- monoclinic Rb2Na3LiH6 in C2: HSE calculated band gap 3.93 eV
- tetragonal PNO in P-4: sX-LDA calculated band gap 5.64 eV